crystal	symmetry	method	result
cubic Na3TeF	Pm-3m	DFT-r2SCAN	D_calc 3.52 g/cc; E_compound − E_competing phases -1 meV atom⁻¹; cohesive energy 3.13 eV/atom
rhombohedral Zr6Bi2N5	R-3m	r2SCAN+rVV10	D_calc 8.48 g/cc; E_compound − E_competing phases 52 meV atom⁻¹; cohesive energy 6.60 eV/atom; electronic DOS g(E_F) 0.39 per eV per atom
Mg5Sn3P6Te2	I-43m	r2SCAN+rVV10	D_calc 3.59 g/cc; E_compound − E_competing phases 30 meV atom⁻¹; cohesive energy 3.39 eV/atom
trigonal BiBaRbF6	P3	r2SCAN+U	D_calc 5.84 g/cc; E_compound − E_competing phases 2 meV atom⁻¹